formula  space group  system  functional  result  lab value
TiNbB2(010)  Amm2  8.2 Å slab  r2SCAN  mean density of states in a window of roughly ±0.2 eV centred on EF 0.657 states/eV per atom  -
9R-ZnS(11-20)  R3m  7.5 Å slab  HSE06+D3(BJ)  CBM depth below vacuum 2.82 eV  ZnS (phase not stated): electron affinity 3.9 eV (300 K)